[HSE06 ΔSCF on r2SCAN+rVV10 geometries] bare monoclinic HfO2(-111), F atom (bonded to Hf of the surface) of reacted ClF3 (split into ClF (on O) and 2 × F (on Hf)), coverage 0.76 per nm² (remark: not checked against measurements; other products may be lower): core-level F 1s binding-energy shift (relative to F bonded to Cl in gaseous ClF3, a mean over 3 such atoms) = -3.40 eV
[r2SCAN ΔSCF on r2SCAN+rVV10 geometries] bare Ru(0001) slab, F atom (bonded to Ti, and to Ru of the surface; F-Ti 1.91 Å, F-surface Ru 2.13 Å) of intact adsorbed TiF4, coverage 0.99 per nm² (remark: not checked against measurements): core-level F 1s binding-energy shift (relative to F bonded to Ti in gaseous TiF4, after adding the adsorbate-free surface's work function) = -3.67 eV, initial-state part of the F 1s shift (relative to F bonded to Ti in gaseous TiF4, after adding the adsorbate-free surface's work function) = -0.64 eV, final-state (screening) part of the F 1s shift (relative to F bonded to Ti in gaseous TiF4, after adding the adsorbate-free surface's work function) = -3.03 eV
[PBEsol ΔSCF on r2SCAN+rVV10 geometries] (2×1)-reconstructed Si(100) surface with each dimer atom capped by one H, F atom (in C5H3F6O2; bonded to C; one of 6 alike) of reacted hexafluoroacetylacetone (enol) (turned into C5H3F6O2 (with H from the slab, on Si)), coverage 0.85 per nm² (remark: not checked against measurements; other products may be lower): core-level F 1s binding-energy shift (relative to F bonded to C in gaseous Hhfac, a mean over 6 such atoms) = -1.72 eV
[PBEsol ΔSCF on r2SCAN geometries] zircon-type hafnium orthosilicate, La_Hf-F_O associate, charge 0, atom: F with 1 Si at 1.65 Å, 1 La at 2.40 Å and 1 Hf at 2.43 Å, part of the defect (remark: such values missed their lab check, which had only other elements): core-level F 1s binding-energy shift (relative to F on O's site at charge +1) = -0.35 eV
[HSE06 ΔSCF on r2SCAN geometries] α-quartz germanium oxide, Vac_O-F_O associate, charge -1, atom: F with 2 Ge at 2.05 to 2.07 Å and 2 O at 2.65 to 2.66 Å, part of the defect (remark: such values missed their lab check, which had only other elements): core-level F 1s binding-energy shift (relative to F on O's site at charge +1) = -4.47 eV
[PBEsol ΔSCF on r2SCAN geometries] A-lanthanum(III) oxide, Si_La-F_O associate, charge +2, on the O site with 6 La at 2.73 Å, atom: F with 5 La at 2.55 to 2.87 Å and 6 O at 2.94 to 3.23 Å, part of the defect (remark: such values missed their lab check, which had only other elements): core-level F 1s binding-energy shift (relative to F on O's site at charge +1) = -0.22 eV
[PBEsol ΔSCF on r2SCAN+rVV10 geometries] clean (101) face of TiO2 in the anatase structure, F atom (in C4F6; bonded to C; F-C 1.30 Å) of reacted hexafluorobutadiene (rearranged), coverage 0.86 per nm² (remark: not checked against measurements; other products may be lower): core-level F 1s binding-energy shift (relative to F bonded to C in gaseous C4F6, F-C 1.35 Å) = 0.61 eV
[r2SCAN ΔSCF on r2SCAN+rVV10 geometries] clean InP(110) surface, F atom (bonded to P of the surface) of reacted ClF3 (split into Cl (on In and P), 2 × F (on In) and F (on P)), coverage 0.68 per nm² (remark: not checked against measurements; other products may be lower): core-level F 1s binding-energy shift (relative to F bonded to Cl in gaseous ClF3, a mean over 3 such atoms) = -1.91 eV, initial-state part of the F 1s shift (relative to F bonded to Cl in gaseous ClF3, a mean over 3 such atoms) = -0.36 eV, final-state (screening) part of the F 1s shift (relative to F bonded to Cl in gaseous ClF3, a mean over 3 such atoms) = -1.55 eV
[r2SCAN ΔSCF on r2SCAN+rVV10 geometries] NH-terminated TiN(111) (1 ML of NH on the sites of the next N layer), F atom (bonded to Ti of the surface; accepting an H bond from N; one of 2 alike) of reacted F2 (split into 2 × F (on Ti)), coverage 1.08 per nm² (remark: not checked against measurements; an idealized termination; other products may be lower): core-level F 1s binding-energy shift (relative to F bonded to F in gaseous F2, after adding the adsorbate-free surface's work function) = -10.42 eV, initial-state part of the F 1s shift (relative to F bonded to F in gaseous F2, after adding the adsorbate-free surface's work function) = -6.51 eV, final-state (screening) part of the F 1s shift (relative to F bonded to F in gaseous F2, after adding the adsorbate-free surface's work function) = -3.91 eV
[RPBE ΔSCF on r2SCAN+rVV10 geometries] bare Ir(111) slab, F atom (in F5W; bonded to W; F-W 1.89 Å) of the adsorbed product of the step WF6 → WF5* + F*, coverage 0.98 per nm² (remark: not checked against measurements; the product may have lower forms; a charge-transfer final state, so the main line may lie higher): core-level F 1s binding-energy shift (relative to F bonded to W in gaseous WF6, after adding the adsorbate-free surface's work function) = -4.55 eV
[HSE06 ΔSCF on r2SCAN+rVV10 geometries] bare α-Al2O3 (0001) substrate, F atom (bonded to C; F-C 1.38 Å; one of 2 alike) of intact adsorbed hexafluorobutadiene, coverage 0.73 per nm² (remark: not checked against measurements): core-level F 1s binding-energy shift (relative to F bonded to C in gaseous C4F6, F-C 1.31 Å) = -3.77 eV
[r2SCAN ΔSCF on r2SCAN+rVV10 geometries] bare Rh(111) slab, F atom (bonded to 3 Rh of the surface; one of 2 alike) of reacted ClF3 (split into Cl (on Rh) and 3 × F (on Rh)), coverage 1.01 per nm² (remark: not checked against measurements; other products may be lower): core-level F 1s binding-energy shift (relative to F bonded to Cl in gaseous ClF3, a mean over 3 such atoms, after adding the adsorbate-free surface's work function) = -5.41 eV, initial-state part of the F 1s shift (relative to F bonded to Cl in gaseous ClF3, a mean over 3 such atoms, after adding the adsorbate-free surface's work function) = -1.70 eV, final-state (screening) part of the F 1s shift (relative to F bonded to Cl in gaseous ClF3, a mean over 3 such atoms, after adding the adsorbate-free surface's work function) = -3.71 eV
[r2SCAN ΔSCF on r2SCAN+rVV10 geometries] bare W(110) slab, F atom (in C4F3; bonded to C; one of 3 alike) of reacted hexafluorobutadiene (split into 3 × F (on W) and C4F3 (on W)), coverage 0.88 per nm² (remark: not checked against measurements; other products may be lower): core-level F 1s binding-energy shift (relative to F bonded to C in gaseous C4F6, a mean over 6 such atoms, after adding the adsorbate-free surface's work function) = -3.92 eV, initial-state part of the F 1s shift (relative to F bonded to C in gaseous C4F6, a mean over 6 such atoms, after adding the adsorbate-free surface's work function) = -0.90 eV, final-state (screening) part of the F 1s shift (relative to F bonded to C in gaseous C4F6, a mean over 6 such atoms, after adding the adsorbate-free surface's work function) = -3.02 eV
[PBEsol ΔSCF on r2SCAN+rVV10 geometries] bare cubic TaN(100), distorted, F atom (bonded to Si, and to Ta of the surface; one of 3 alike) of intact adsorbed SiF4, coverage 0.65 per nm² (remark: not checked against measurements; the thin slab distorts; the surface is metastable, as it has a lower form; partly dissociated, with a bond stretched by over 18%; the slab is probably too thin, so it may be 0.4 eV off): core-level F 1s binding-energy shift (relative to F bonded to Si in gaseous SiF4, after adding the adsorbate-free surface's work function) = -5.25 eV
[r2SCAN ΔSCF] wurtzite beryllia (P63mc), F_O-F_O associate, charge 0, atom: F with 3 Be at 1.53 to 1.85 Å, part of the defect (remark: such values missed their lab check, which had only other elements): core-level F 1s binding-energy shift (relative to F on O's site at charge +1) = -2.40 eV, initial-state part of the F 1s shift (relative to F on O's site at charge +1) = -2.51 eV, final-state (screening) part of the F 1s shift (relative to F on O's site at charge +1) = 0.11 eV
[PBEsol ΔSCF on r2SCAN+rVV10 geometries] (NH2 + H)/AlN(10-10) (one Al-NH2 bond per top Al, one N-H bond per top N), F atom (bonded to W; one of 6 alike) of intact adsorbed WF6, coverage 1.08 per nm² (remark: not checked against measurements; at best metastable, as a reacted form is lower; a bond of the surface opens): core-level F 1s binding-energy shift (relative to F bonded to W in gaseous WF6) = -4.97 eV